Simulation summary

V_O near the Al2SiO5/GaN(0001) interface, 1.1 Å into the amorphous Al2SiO5 from interface 2, the N face, (000-1), of GaN against Al2SiO5, total charge 0, reaction: among the atoms of the O vacancy + H2, a step that breaks Al-Si and H-H and forms Al-H, Al-H, Al-H, O-Si and Si-H by r²SCAN (remark: one path at one site in one model; not checked against measurements) -> energy of the initial state with respect to the neutral site plus free H2 0.16 eV, energy change from the isolated neutral site and gaseous H2 to the final state -0.04 eV
O vacancy near the amorphous Al2O3/amorphous SiO2 interface, 0.5 Å into the amorphous SiO2 from interface 1, total charge 0, reaction: the O vacancy + H2 → 2 H on its cations by r²SCAN (remark: one path at one site in one model; not checked against measurements) -> energy of the initial state with respect to the neutral site plus free H2 -0.03 eV, transition-state energy relative to the isolated neutral site and gas-phase H2 2.36 eV, energy change from the isolated neutral site and gaseous H2 to the final state -0.38 eV
an O vacancy near the interface of HfO2 on Ga-terminated GaAs(001), 0.1 Å into the GaAs from interface 1, the upper cation-terminated (001) face of GaAs against HfO2, total charge 0, reaction: the O vacancy + H2 → 2 H on its cations by HISS (remark: one path at one site in one model; not checked against measurements) -> energy of the initial state with respect to the neutral site plus free H2 0.41 eV, transition-state energy relative to the isolated neutral site and gas-phase H2 2.06 eV